We ran PBE0-D3(BJ)//ωB97X-D3(BJ) on the ligand-exchange pathway from VCl$_4$ + Al(CH$_3$)$_3$ to V(CH$_3$)Cl$_3$ + Al(CH$_3$)$_2$Cl in the gas phase (remark: not checked against measurements; part of the path wasn't followed, so the barrier may be higher) and found that its transition-state enthalpy at 298 K (relative to the separated reactants, doublet path) is -20.7 kJ/mol. We ran PBE0-D3(BJ)//ωB97X-D3(BJ) (ωB97X-V for some structures) on the ligand-exchange pathway from WOCl$_4$ + AlH$_3$ to WH(O)Cl$_3$ + AlH$_2$Cl in the gas phase (remark: not checked against measurements) and found that its enthalpy of the singlet transition state for step 2 of 2 relative to the separated reactants at 298 K is -81.2 kJ/mol. When the vapor-phase oxidative addition (OA) step RhCl(CO) + SiH$_2$Cl$_2$ → RhH(SiHCl$_2$)Cl(CO) is calculated with CCSD(T)//ωB97X-D3(BJ) (remark: the same calculation in ωB97M-V missed its lab check on activation energies; a lower saddle may exist; its basis overbinds saddles with such heavy atoms, so the barrier is probably too low), the relative enthalpy of the triplet transition state for step 2 of 2 at 298 K (separated reactants = 0) is 43.1 kJ/mol. When the gas-phase insertion HfCl4 + SiF2 → Hf(SiClF2)Cl3 is calculated with PBE0-D3(BJ)//ωB97X-D3(BJ) (remark: the same calculation in ωB97M-V missed its lab check on activation energies; DFT didn't confirm the whole path), the enthalpy of the singlet transition state for step 1 of 2 relative to the separated reactants at 298 K is -33.4 kJ/mol. When the vapor-phase oxidative addition (OA) step RhCl(CO) + SiH$_2$Cl$_2$ → Rh(SiH$_2$Cl)Cl$_2$(CO) is calculated with PBE0-D3(BJ)//ωB97X-D3(BJ) (remark: the same calculation in ωB97M-V missed its lab check on activation energies; a lower saddle may exist), the enthalpy of the singlet transition state for step 1 of 2 relative to the separated reactants at 298 K is -27.2 kJ/mol. We ran PW6B95-D3(BJ)//ωB97X-D3(BJ) on the gas-phase oxidative addition Rh(MeCp) + Si2H6 → Rh(MeCp)(SiH3)2 (remark: the same calculation in ωB97M-V missed its lab check on activation energies) and found that its relative enthalpy of the triplet transition state for step 2 of 2 at 298 K (separated reactants = 0) is -144.7 kJ/mol. We ran PW6B95-D3(BJ)//ωB97X-D3(BJ) on the gas-phase ligand exchange Hf(CH3O)4 + AlH3 → HfH(CH3O)3 + AlH2(CH3O) (remark: not checked against measurements) and found that its enthalpy of the singlet transition state for step 2 of 2 relative to the separated reactants at 298 K is -89.5 kJ/mol. We ran PW6B95-D3(BJ)//ωB97X-D3(BJ) on the gas-phase silylation Ir(acac)(CO)2 + SiHCl3 → Ir(SiCl3)(CO)2 + Hacac (Hacac: acetylacetone (enol), acac: acetylacetonate) (remark: not checked against measurements) and found that its enthalpy of the singlet transition state for step 2 of 2 relative to the separated reactants at 298 K is 85.3 kJ/mol. When the gas-phase ligand exchange Cu(iPr-amd) + Al(CH3)3 → Cu(CH3) + Al(iPr-amd)(CH3)2 (iPr-amd: N,N'-diisopropylacetamidinate) is calculated with PW6B95-D3(BJ)//ωB97X-D3(BJ) (remark: not checked against measurements), the enthalpy of the singlet transition state for step 2 of 2 relative to the separated reactants at 298 K is -135.7 kJ/mol. We ran ωB97M-V//ωB97X-D3(BJ) on the ligand-exchange pathway from Ga(CH$_3$)$_3$ + TiCl$_4$ to Ga(CH$_3$)$_2$Cl + Ti(CH$_3$)Cl$_3$ in the gas phase (remark: not checked against measurements; a lower saddle may exist) and found that its enthalpy of the singlet transition state for step 1 of 2 relative to the separated reactants at 298 K is 6.7 kJ/mol. We ran ωB97M-V//ωB97X-D3(BJ) on the gas-phase silylation Pt(CH3)2(cod) + SiH4 → Pt(SiH3)(CH3)(cod) + CH4 (cod: 1,5-cyclooctadiene) (remark: not checked against measurements) and found that its enthalpy of the singlet transition state for step 2 of 2 relative to the separated reactants at 298 K is 69.9 kJ/mol. When the gas-phase ligand exchange Ir(EtCp)(chd) + Al(CH3)3 → Ir(CH3)(chd) + Al(EtCp)(CH3)2 (chd: 1,3-cyclohexadiene) is calculated with r2SCAN-D4//ωB97X-D3(BJ) (remark: not checked against measurements), the enthalpy of the singlet transition state for step 2 of 2 relative to the separated reactants at 298 K is 69.2 kJ/mol. We ran PBE0-D3(BJ)//ωB97X-D3(BJ) on the gas-phase oxidative addition PtCl2(CO) + SiH2Cl2 → Pt(SiH2Cl)Cl3(CO) (remark: the same calculation in ωB97M-V missed its lab check on activation energies; part of the path wasn't followed, so the barrier may be higher) and found that its enthalpy of the singlet transition state relative to the separated reactants at 298 K is -25.1 kJ/mol. We ran PBE0-D3(BJ)//ωB97X-D3(BJ) on the gas-phase ligand exchange Mo(CH2CHCH2)Cp(CO)2 + AlCl3 → Mo(CH2CHCH2)Cl(CO)2 + AlCpCl2 (remark: not checked against measurements) and found that its enthalpy of the singlet transition state for step 1 of 2 relative to the separated reactants at 298 K is 24.8 kJ/mol. When the protonolysis reaction TiI4(g) + N2H4(g) → Ti(NH2NH)I3(g) + HI(g) is calculated with CCSD(T)//ωB97X-D3(BJ) (remark: the same calculation in ωB97M-V missed its lab check on activation energies; its basis overbinds saddles with such heavy atoms, so the barrier is probably too low), the enthalpy of the singlet transition state for step 2 of 2 relative to the separated reactants at 298 K is -15.7 kJ/mol. When the gas-phase ligand exchange Mo(N(CH3)2)4 + BH3 → MoH(N(CH3)2)3 + BH2N(CH3)2 is calculated with r2SCAN-D4//ωB97X-D3(BJ) (remark: not checked against measurements), the enthalpy of the singlet transition state for step 2 of 2 relative to the separated reactants at 298 K is -93.9 kJ/mol. We ran PW6B95-D3(BJ)//ωB97X-D3(BJ) on the gas-phase ligand exchange Ru(C2H5)Cp(CO)2 + Al(CH3)3 → Ru(CH3)Cp(CO)2 + Al(C2H5)(CH3)2 (remark: not checked against measurements; a lower saddle may exist) and found that its enthalpy of the singlet transition state for step 2 of 2 relative to the separated reactants at 298 K is 119.0 kJ/mol. We ran CCSD(T)//ωB97X-D3(BJ) on the ligand-exchange pathway from BCl$_3$ + AlI$_3$ to BCl$_2$I + AlClI$_2$ in the gas phase (remark: not checked against measurements; its basis overbinds saddles with such heavy atoms, so the barrier is probably too low) and found that its enthalpy of the singlet transition state for step 2 of 2 relative to the separated reactants at 298 K is -4.9 kJ/mol. We ran r2SCAN-D4//ωB97X-D3(BJ) on the vapor-phase oxidative addition (OA) step Ir(CH$_2$CHCH$_2$)(CO)$_2$ + H$_2$ → IrH$_2$(CH$_2$CHCH$_2$)(CO)$_2$ (remark: the same calculation in ωB97M-V missed its lab check on activation energies; DFT didn't confirm the whole path) and found that its enthalpy of the singlet transition state for step 1 of 2 relative to the separated reactants at 298 K is 17.1 kJ/mol. When the gas-phase ligand exchange MoBr4 + AlH3 → MoHBr3 + AlH2Br is calculated with PW6B95-D3(BJ)//ωB97X-D3(BJ) (remark: not checked against measurements; the saddle lies below the separated products; part of the path wasn't followed, so the barrier may be higher), the transition-state enthalpy at 298 K (relative to the separated reactants, triplet path) is -68.6 kJ/mol. We ran ωB97M-V//ωB97X-D3(BJ) on the gas-phase protolysis IrF6 + HI → IrF5I + HF (remark: this method missed its lab check on activation energies; strong spin-orbit coupling is left out) and found that its transition-state enthalpy at 298 K (relative to the separated reactants, quartet path, step 1 of 2) is -2.2 kJ/mol. We ran PW6B95-D3(BJ)//ωB97X-D3(BJ) on the gas-phase reaction Al(CH3CH(CH3)O)(CH3)2 + cyclo[OSiH2OSiH2OSiH2] → Al(OSiH2OSiH2OSiH2OCH(CH3)2)(CH3)2 (second reactant: a molecular model of a siloxane ring of three Si; surface modeled: silica) (remark: not checked against measurements) and found that its enthalpy of the singlet transition state for step 2 of 2 relative to the separated reactants at 298 K is -89.2 kJ/mol. When the gas-phase ligand exchange TiBr4 + Al(CH3)3 → Ti(CH3)Br3 + Al(CH3)2Br is calculated with ωB97M-V//ωB97X-D3(BJ) (remark: not checked against measurements), the enthalpy of the singlet transition state for step 2 of 2 relative to the separated reactants at 298 K is -14.8 kJ/mol. We ran PW6B95-D3(BJ)//ωB97X-D3(BJ) on the gas-phase reaction Hf(CH3O)(MeCp)2(CH3) + Si(NH2)4 → Hf(MeCp)2(CH3)(NH2) + Si(NH2)3(OCH3) (second reactant: a molecular model of an amino group; surface modeled: silicon nitride) (remark: not checked against measurements) and found that its enthalpy of the singlet transition state for step 1 of 2 relative to the separated reactants at 298 K is -6.5 kJ/mol. We ran PBE0-D3(BJ)//ωB97X-D3(BJ) on the gas-phase silylation Ir(CH2CHCH2)(CO)3 + SiH4 → Ir(SiH3)(CO)3 + CH3CHCH2 (remark: not checked against measurements; part of the path wasn't followed, so the barrier may be higher; one step's saddle wasn't found in DFT) and found that its enthalpy of the singlet transition state for step 2 of 2 relative to the separated reactants at 298 K is 51.5 kJ/mol.